Simulation summary

Crystal, Symmetry, System, Functional, Remark, Result
Al3LaCaO7, "P21, No. 4", free carriers (electrons), HSE06 + spin-orbit coupling, -, Seebeck coefficient at 300 K (doping 1e+18 per cm³) -408 μV/K; Seebeck coefficient at 300 K (doping 1e+19 per cm³) -217 μV/K; Seebeck coefficient at 300 K (doping 1e+20 per cm³) -71 μV/K
ZnBa2F6, "Cmce, No. 64", free carriers (electrons), HSE06 + spin-orbit coupling, -, Seebeck coefficient at 900 K (doping 1e+18 per cm³) -569 μV/K; Seebeck coefficient at 900 K (doping 1e+19 per cm³) -372 μV/K; Seebeck coefficient at 900 K (doping 1e+20 per cm³) -185 μV/K; Seebeck coefficient at 900 K (doping 1e+21 per cm³) -54 μV/K
zinc-blende BePo, "F-43m, No. 216", -, DFT (r2SCAN), signs depend on the cell's orientation, piezoelectric strain coefficient (d14) -7.3 pC/N
Bi2Sb2S3, R-3m, at 300 K, r²SCAN+rVV10, -, frequency below which heat is carried in 100 nm grains (50%) 46 cm-1; frequency below which heat is carried in 100 nm grains (90%) 153 cm-1
Ag5AuF6, C2/m, holes, r²SCAN + spin-orbit coupling, "The undoped crystal's own electrons and holes change the coefficient by 10 μV/K or more up to 10¹⁸ per cm³ at 600 K and up to 10²⁰ at 900 K, and the second set's often at heavier doping and lower temperature too. Those values, of which some even have their sign reversed, hang on the gap, and on giving electrons and holes the same relaxation time. r2SCAN usually makes a gap too narrow. HSE06 gives these bands a gap of 1.76 eV", Seebeck coefficient at 600 K (doping 1e+18 per cm³) 452 μV/K; Seebeck coefficient at 600 K (doping 1e+19 per cm³) 564 μV/K; Seebeck coefficient at 600 K (doping 1e+20 per cm³) 371 μV/K; Seebeck coefficient at 600 K (doping 1e+21 per cm³) 184 μV/K
GaEr3S6, "Cmc21, No. 36", -, DFT (r2SCAN), -, mean on site force constant (Er) 134 N/m; mean on site force constant (Ga) 184 N/m; mean on site force constant (S) 127 N/m
ZrGeTe3Se, "Cmc21, No. 36", free carriers (electrons), r²SCAN + spin-orbit coupling, "The undoped crystal's own electrons and holes change the coefficient by 10 μV/K or more up to 10¹⁸ per cm³ at 600 K and up to 10¹⁹ at 900 K, and the second set's often at heavier doping and lower temperature too. Those values hang on the gap, and on giving electrons and holes the same relaxation time. r2SCAN usually makes a gap too narrow. HSE06 gives these bands a gap of 0.84 eV", Seebeck coefficient at 300 K (doping 1e+18 per cm³) -503 μV/K; Seebeck coefficient at 300 K (doping 1e+19 per cm³) -308 μV/K; Seebeck coefficient at 300 K (doping 1e+20 per cm³) -138 μV/K; Seebeck coefficient at 300 K (doping 1e+21 per cm³) -33 μV/K
Ca3In2As4, Pnnm, holes, HSE06 + spin-orbit coupling, -, highest power factor over relaxation time (300 K) 2.2 ×10¹⁰ W/(m K² s); highest power factor over relaxation time (600 K) 7.6 ×10¹⁰ W/(m K² s); highest power factor over relaxation time (900 K) 16 ×10¹⁰ W/(m K² s)
huntite-type DyAl3B4O12, -, at 300 K, DFT (r2SCAN), -, lattice thermal conductivity within one 100 nm grain (a) 7.6 W/(m K); lattice thermal conductivity within one 100 nm grain (b) 7.6 W/(m K); lattice thermal conductivity within one 100 nm grain (c) 7.4 W/(m K)
Li2Cs2GeO4, "P-1, No. 2", p-type conduction, HSE06 + spin-orbit coupling, "The holes are so heavy that they may hop rather than move in bands, which the calculation assumes", Seebeck coefficient at 300 K (doping 1e+18 per cm³) 703 μV/K; Seebeck coefficient at 300 K (doping 1e+19 per cm³) 505 μV/K; Seebeck coefficient at 300 K (doping 1e+20 per cm³) 308 μV/K; Seebeck coefficient at 300 K (doping 1e+21 per cm³) 123 μV/K
BaFeF5, P21/c, -, r²SCAN+U, -, highest phonon frequency 584 cm-1; highest longitudinal phonon frequency at gamma 583 cm-1; mean phonon frequency 249 cm-1; Debye temperature of the mean phonon frequency 477 K; widest phonon gap 29 cm-1; zero point energy 46.3 meV/atom
Cu2O3H3Cl, "P21/m, No. 11", -, r²SCAN+rVV10, -, "rms displacement at 298 K (Cu, a) 0.091 Å; rms displacement at 298 K (Cu, b) 0.082 Å; rms displacement at 298 K (Cu, c) 0.122 Å; rms displacement at 298 K (O, a) 0.100 Å; rms displacement at 298 K (O, b) 0.091 Å; rms displacement at 298 K (O, c) 0.111 Å"
MoLiRbO4, "Cc, No. 9", -, DFT (r2SCAN), signs depend on the cell's orientation, piezoelectric strain coefficient (d11) -10.0 pC/N; piezoelectric strain coefficient (d12) 6.6 pC/N; piezoelectric strain coefficient (d13) 0.1 pC/N; piezoelectric strain coefficient (d15) -5.7 pC/N; piezoelectric strain coefficient (d24) -13.8 pC/N; piezoelectric strain coefficient (d26) 8.0 pC/N
Ba2YInSe5, Cmc21, holes, r²SCAN + spin-orbit coupling, -, Seebeck coefficient at 900 K (doping 1e+18 per cm³) 674 μV/K; Seebeck coefficient at 900 K (doping 1e+19 per cm³) 477 μV/K; Seebeck coefficient at 900 K (doping 1e+20 per cm³) 284 μV/K; Seebeck coefficient at 900 K (doping 1e+21 per cm³) 116 μV/K
MoSrF7, "P21, No. 4", -, r²SCAN+U, -, mean on site force constant (Sr) 92 N/m; mean on site force constant (Mo) 718 N/m; mean on site force constant (F) 142 N/m
GaOCl, "Pmmn, No. 59", at 600 K, r²SCAN+rVV10, -, frequency below which heat is carried in 100 nm grains (50%) 81 cm-1; frequency below which heat is carried in 100 nm grains (90%) 289 cm-1
Th3P4, "I-43d, No. 220", -, DFT (r2SCAN), -, highest polar longitudinal frequency 292 cm-1
AgO, P21/c, at 300 K, DFT (r2SCAN), -, median free path (heat carriers) 12 nm; median speed (heat carriers) 1.9 km/s; median lifetime (heat carriers) 7.7 ps
ScCuAs2O7, "C2, No. 5", -, DFT (r2SCAN), -, elastic constant (C46) -1.7 GPa
NbBaF7, "P21/m, No. 11", -, DFT (r2SCAN), -, nearest neighbours (Nb–F) 1.91 Å; nearest neighbours (Ba–F) 2.67 Å
CaSnAs2O8, "C2/m, No. 12", p-type conduction, HSE06 + spin-orbit coupling, -, highest power factor over relaxation time (300 K) 13 ×10¹⁰ W/(m K² s); highest power factor over relaxation time (600 K) 22 ×10¹⁰ W/(m K² s); highest power factor over relaxation time (900 K) 26 ×10¹⁰ W/(m K² s)
Mg2SiO4, "Cmc21, No. 36", -, DFT (r2SCAN), signs depend on the cell's orientation, piezoelectric stress coefficient (e15) 0.57 C/m²; piezoelectric stress coefficient (e24) 0.52 C/m²; piezoelectric stress coefficient (e31) 0.61 C/m²; piezoelectric stress coefficient (e32) 1.78 C/m²; piezoelectric stress coefficient (e33) -0.14 C/m²
ordered KTe0.5S1.5, "P21/c, No. 14", free carriers (electrons), HSE06 + spin-orbit coupling, -, Seebeck coefficient at 300 K (doping 1e+18 per cm³) -620 μV/K; Seebeck coefficient at 300 K (doping 1e+19 per cm³) -422 μV/K; Seebeck coefficient at 300 K (doping 1e+20 per cm³) -224 μV/K; Seebeck coefficient at 300 K (doping 1e+21 per cm³) -26 μV/K
PbS3, P21/m, -, HSE06 + spin-orbit coupling, -, undoped Seebeck coefficient with scattering by density of states (300 K) -86 μV/K; undoped Seebeck coefficient with scattering by density of states (600 K) 18 μV/K; undoped Seebeck coefficient with scattering by density of states (900 K) 37 μV/K